Calculated properties

Q: What does RPBE//rev-vdW-DF2 give for the reaction MoCp(CO)2(NO)* → MoCp(CO)(NO)* + CO* on Mo(321) (remark: this method puts whole depositions too far uphill)?
A: The reaction energy for separately adsorbed reactants and products is -0.33 eV.

Q: What does optB88-vdW//r2SCAN+rVV10 give for the reaction [C6H15O3Si]* + Ru(EtCp)2 → EtCp* + [C6H15O3Si]Ru(EtCp)* (Ru(EtCp)2 = bis(ethylcyclopentadienyl)ruthenium) at a full inhibitor layer of trimethoxy(propyl)silane (bound by Si(nPr)(OMe)3 → SiC6H15O3* + ½ H2; 1.9 per nm²) on clean (0001) facet of Ru (1.57 nm² supercell) (remark: not checked against measurements)?
A: The reaction energy from the separated reactants to the adsorbed products is 1.97 eV.